Simulation summary

SrLa2Cu6 (P6/mmm), (10-10) surface, 19.1 Å film
functional: HSE06 hybrid DFT
computed energy gap: 0.00 eV

Sn₂YMg (I4/mmm)
functional: GGA-PBEsol
computed energy gap: 0.00 eV

Hf2WSi2 (P4/mbm), (101) surface, 13.0 Å film
functional: HSE06 hybrid DFT
computed energy gap: 0.00 eV

LiK₂BP₂ (C2/m)
functional: DD-r2SCANH
computed energy gap: 3.00 eV

SnGaAu₂La (P4/nmm), (100) slab, slab thickness = 6.8 Å
functional: HSE06 hybrid DFT
computed energy gap: 0.00 eV

Nb6WRh (I4/mmm), (100) surface, 11.4 Å film
functional: HSE12
computed energy gap: 0.00 eV

Zr2TiGe2 (P4/mbm), (100) surface, 10.4 Å film
functional: HSE06 hybrid DFT
computed energy gap: 0.00 eV

AlAg (Pm3̄m)
functional: GAM
computed energy gap: 0.00 eV

YNiGa2 (Cmcm), (001) surface, 13.1 Å film
functional: GGA-PBEsol
computed energy gap: 0.00 eV

δ-Ni₂Al₃, (112̄0) slab, slab thickness = 4.0 Å
functional: r2SCAN meta-GGA
computed energy gap: 0.00 eV

Ti2CoIn (C2/m), (110) surface, 9.0 Å film
functional: WC
computed energy gap: 0.00 eV

Pd2AgGa, (110) film, about 8 Å thick
functional: HSE06 hybrid DFT
computed energy gap: 0.00 eV